Simulation summary

TaNbO5 (Pm) (+1% uniaxial strain along [001]) was studied in LDA (remark: doubtful), where its cell length b equals 3.804 Å, its mean NN distance equals 1.893 Å and its shortest O–neighbor distance in the first coordination shell equals 1.838 Å.

IrAg2CuAl2 (P-4m2) was studied in PBEsol, where its formation energy per atom equals -0.07 eV/atom.